Calculations on Pd₄Au₃Bi₂ (space group #12) with r2SCAN yield a lightness (L*) of 79, an a* of 1, a color parameter b* of 6 and a C* (CIELAB color) of 6.